Calculated properties

- amorphous SiO2 with 2.1 OSiMe3 and 2.1 OH per nm², recoil ejection of H from the surface, kick along the outward normal to the H atom, which has 1 H-C bond to the surface and is outermost, 1.45 nm² cell at 0 K: DFT (r2SCAN) (remark: a learned potential made the glass) length of its H-C bond to the surface (before the kick) 1.10 Å, Bader charge of the kicked H (before the kick) 0.04 e, mean Bader charge of the C bonded to it (before the kick) -0.81 e